Simulation summary

formula; space group; system; theory; remark; result
Ni/Si-terminated NiSi(111) with adsorbed Ni(CO)4; -; -; detailed balance with unit sticking on optB88-vdW//rev-vdW-DF2; "the same calculation in rev-vdW-DF2 missed its lab check on binding energies; some starts fell apart, so it may be short-lived"; "log₁₀ of the desorption rate coefficient in s⁻¹ at 200 °C 7.3; log₁₀ of the desorption rate coefficient in s⁻¹ at 300 °C 9.2; log₁₀ of the desorption rate coefficient in s⁻¹ at 400 °C 10.6"
tantalum trialuminide; I4/mmm; Al vacancy (V_Al), Strukturbericht D022, Wyckoff position of multiplicity 4, point symmetry -4m2; PBEsol + dilute-defect thermodynamics with r²SCAN vibrations; the same calculation in r2SCAN missed its lab check on diffusion in compounds; "lg cd at thermal equilibrium, 400 °C, stoichiometric material, cd per lattice site -15.1; log₁₀ of the thermal-equilibrium defect concentration per lattice site at 400 °C for an 0.2 at.% Al excess -17.3; log₁₀ of the thermal-equilibrium defect concentration per lattice site at 400 °C for an 0.2 at.% Ta excess -13.5"
Mo self-adatom on Mo(110) with 25 at.% Pb in the outermost layer; -; -; r²SCAN+rVV10; the added element's arrangement is assumed; "shortest interatomic distance to Mo at the top of the lowest hopping barrier 2.17 Å; height h at the TS of the most favorable hop, above the top atom of the clean surface 1.21 Å; q_Bader at the saddle point of the easiest hop 0.18 e; Hirshfeld spin moment (absolute value) of the diffusing adatom at the top of the lowest hopping barrier 1.79 Bohr magnetons"
180° DW on (100) in tetragonal PbTi0.500Hf0.500O3; -; one randomly disordered 180-site structure; LDA on r²SCAN+rVV10 geometries; not checked against measurements; domain wall energy 85 mJ/m²
hydrogen interstitial (H_i) in a-In-Ga-Zn-O with In:Ga:Zn = 5:1:6; -; charge -1 (hydroxyl), O–Zn bond lengths 1.96, 1.97 and 2.43 Å, H to next O 1.63 Å; r²SCAN; "a learned potential made the glass; this method's wavenumbers just missed their lab check"; "harmonic O-H stretching frequency 3022 cm^-1; O–H bond distance 0.999 Å; Bader charge of H 0.61 e"
polar Pca2₁ phase of Hf0.5Zr0.5O2 with 12.5 cat.% Gd and compensating vacancies on 3.12% of O sites; -; (111) film, -2% biaxial strain, one Hf14Zr14Gd4O62 SQS; LDA; not checked against measurements; "unit-cell dimension a 5.163 Å; b lattice parameter 5.018 Å; c-axis length 5.075 Å"
amorphous InGaZnO4 (cooled at 270 K/ps); -; O atom (neighbours Ga at 1.83 Å (which has 4 O), Zn at 1.96 Å (4 O), In at 2.13 Å (6 O)), defect-free, quenched sample 1, 1 eV broadening, energy scale calibrated to ZnO's measured peak; r²SCAN with half a core hole; "such values missed their lab check; a learned potential made the glass"; "O K-edge onset energy (σ = 0.25 Mb) 532.27 eV; normalized first moment of the O K-edge XAS spectrum over 528–548 eV 538.59 eV; O K-edge XANES peak energy (peak 1 of 5) 534.4 eV; E_peak (O K-edge XAS, 2nd of 5 peaks) 536.5 eV; oxygen K-edge NEXAFS peak position (3rd peak out of 5) 538.3 eV; oxygen K-edge absorption peak energy (4th of 5 peaks) 541.9 eV"
gas-phase dissociative ionization e⁻ + AlCl3(py) → AlCl3⁺ + pyridine + 2 e⁻; -; py: pyridine; ωB97M-V//ωB97X-D3(BJ); not checked against measurements; thermochemical threshold Eth(0 K) 13.13 eV
C atom at an interstitial site inside a suspended 1T-HfS2 monolayer; -; -; r²SCAN+rVV10; "the same atoms are lower as another defect; not checked against measurements"; binding energy of the free neutral atom to the sheet (positive if bound) 3.52 eV
a-Al2O3 with a surface OH coverage of 7.2 per nm²; -; "MoO2Cl2 adsorbed on a full inhibitor layer of aniline (bound by aniline + OH* → C6H6N* + H2O; 4.5 per nm²), 1.11 nm² of surface per supercell"; optB88-vdW//r²SCAN+rVV10; "not checked against measurements; one patch of a glass that a learned potential made; the slab has a lower form"; molecular ΔE_ads (negative for binding) -0.39 eV
elemental ruthenium; P6_3/mmc; migration of the Br interstitial, fast-diffusion direction, which lies in the (001) plane, HBr/H2 atmosphere at 1 bar per gas, dilute-limit model excluding compound formation; PBEsol + harmonic transition-state theory on rescaled r²SCAN geometries and vibrations; "not checked against measurements; the small cell strains the interstitial, raising its energy; the small cell strains the saddle, raising its energy"; "log₁₀[Φ/(atoms m⁻¹ s⁻¹)] at 100 °C -125.7; log₁₀[Φ/(atoms m⁻¹ s⁻¹)] at 400 °C -62.2; log₁₀[Φ/(atoms m⁻¹ s⁻¹)] at 800 °C -32.7"
Cu(H2O)4+ + C5HF6O2- = Cu(C5HF6O2)(H2O)2 + 2 H2O (in aqueous solution); -; ligand, in any protonation state: hexafluoroacetylacetonate; ωB97M-V/SMD//B3LYP-D4 with no outer waters; "this method missed its lab check; the method's mean absolute error on like measurements is 8.1 log units"; "binding constant expressed as log10 K at 25 °C 4.1; standard molar Gibbs energy of reaction at 25 °C -23.5 kJ mol⁻¹"